DFT (PBEsol) gives LuH6P3O6 [R-3] (window: 700 1400) a Raman shift of the strongest line from 700 to 1400 cm⁻¹ of 1057 cm⁻¹, a scattering efficiency S of the strongest band at Raman shifts from 700 to 1400 cm⁻¹ of 98.0 10⁻⁹ per cm and steradian, a differential Raman cross-section per unit volume summed over all non-LO lines between 700 and 1400 cm⁻¹ of 293.9 10⁻⁹ per cm and steradian, an integrated intensity of the strongest Raman peak between 700 and 1400 cm⁻¹ relative to the whole spectrum of 11 % and a maximum phonon frequency ω_max at the Gamma point (no NAC) of 2389 cm⁻¹.